C-type yttrium(III) oxide, aluminum-hydrogen pair (Al<sub>Y</sub>–H<sub>i</sub>), charge +2, spin 1/2, on the Y site with 6 O at a mean 2.28 Å, about C1 symmetry, nucleus: Y with 6 O at 2.23 to 2.37 Å, 2.25 Å from the atom with the most spin; DD-PBE0 on HSE06 geometries (remark: the isotropic part lacks core polarization); isotropic part of the ⁸⁹Y hyperfine tensor 8.57 MHz; ⁸⁹Y uniaxial hyperfine constant (A∥ − a<sub>iso</sub>)/2 0.18 MHz
monoclinic zirconium oxide, nitrogen-yttrium pair (N<sub>O</sub>–Y<sub>Zr</sub>), charge +3, spin 1/2, on the O site with 3 Zr at a mean 2.09 Å, about C1 symmetry, nucleus: Y with 6 O at 2.16 to 2.35 Å, part of the defect, 3.63 Å from the atom with the most spin; r2SCAN on HSE06 geometries (remark: the isotropic part lacks core polarization); isotropic part of the ⁸⁹Y hyperfine tensor -0.32 MHz; ⁸⁹Y uniaxial hyperfine constant (A∥ − a<sub>iso</sub>)/2 -0.13 MHz
o-hafnium dioxide in Pca2<sub>1</sub>, strontium-yttrium pair (Sr<sub>Hf</sub>–Y<sub>Hf</sub>), charge 0, spin 1/2, about C1 symmetry, nucleus: Y with 8 O at 2.10 to 2.53 Å, part of the defect, 4.34 Å from the atom with the most spin; r2SCAN on HSE06 geometries (remark: a lower, rearranged state exists; the electron may be partly the host's own; the isotropic part lacks core polarization); isotropic part of the ⁸⁹Y hyperfine tensor -0.23 MHz; ⁸⁹Y uniaxial hyperfine constant (A∥ − a<sub>iso</sub>)/2 -0.45 MHz